Computed values

At the PBEsol level, Mg2Ir5GeB2 in P4/mbm (r2SCAN structure) shows a ρλ along the a axis at constant λ of 35.9 ×10⁻¹⁶ Ω m², a ρλ along the c axis at constant λ of 17.0 ×10⁻¹⁶ Ω m² and a constant-mean-free-path ρλ (harmonic mean over the three principal axes) of 26.2 ×10⁻¹⁶ Ω m².
According to r2SCAN, La3Ru8B6 in Fmmm (r2SCAN structure, axes a < b < c) has a ρλ along the a axis at constant λ of 11.3 ×10⁻¹⁶ Ω m², a resistivity–mean free path product for transport along b, constant-λ approximation of 19.7 ×10⁻¹⁶ Ω m², a ρλ along the c axis at constant λ of 19.6 ×10⁻¹⁶ Ω m² and a constant-mean-free-path ρλ (harmonic mean over the three principal axes) of 15.7 ×10⁻¹⁶ Ω m².
According to r2SCAN + spin-orbit coupling, LuNiBC in P4/nmm, #129 (structure optimized with r2SCAN) has a ρλ along the a axis at constant λ of 25.8 ×10⁻¹⁶ Ω m², a ρλ along the c axis at constant λ of 20.0 ×10⁻¹⁶ Ω m² and a constant-mean-free-path ρλ (harmonic mean over the three principal axes) of 23.5 ×10⁻¹⁶ Ω m².
According to r2SCAN + spin-orbit coupling, L12 ScIr₃ (remark: not checked against measurements) has a ρ₀λ figure of merit in the constant-mean-free-path approximation of 6.98 ×10⁻¹⁶ Ω m².
At the PBEsol level, Zr5CSb3 in P63/mcm (r2SCAN structure) shows a ρλ along the a axis at constant λ of 32.6 ×10⁻¹⁶ Ω m², a ρλ along the c axis at constant λ of 15.7 ×10⁻¹⁶ Ω m² and a constant-mean-free-path ρλ (harmonic mean over the three principal axes) of 24.0 ×10⁻¹⁶ Ω m².
At the PBEsol level, Nb₄V₂Si₅ in Ibam, #72 (geometry optimized at the r²SCAN level, axis convention c < a < b) shows a ρλ along the a axis at constant λ of 18.9 ×10⁻¹⁶ Ω m², a resistivity–mean free path product for transport along b, constant-λ approximation of 28.2 ×10⁻¹⁶ Ω m², a ρλ along the c axis at constant λ of 15.9 ×10⁻¹⁶ Ω m² and a constant-mean-free-path ρλ (harmonic mean over the three principal axes) of 19.9 ×10⁻¹⁶ Ω m².
According to r2SCAN + spin-orbit coupling, LuPt₂Si₂ in I4/mmm, #139 (structure optimized with r2SCAN) has a ρλ along the a axis at constant λ of 13.5 ×10⁻¹⁶ Ω m², a ρλ along the c axis at constant λ of 10.3 ×10⁻¹⁶ Ω m² and a constant-mean-free-path ρλ (harmonic mean over the three principal axes) of 12.2 ×10⁻¹⁶ Ω m².
At the r2SCAN + spin-orbit coupling level, Cd₃In in Pm-3m, #221 (remark: not checked against measurements; the phonons aren't converged; the lattice has imaginary phonons at 295 K in one or more functionals) shows a ρ₀λ figure of merit in the constant-mean-free-path approximation of 8.67 ×10⁻¹⁶ Ω m².